First-principles data

Task: estimate the TPSS result for Al₂NP (space group R3m, rhombohedral) ((0001)-plane biaxial strain: -2.4%).
Answer: V/N 14.6 Å3/atom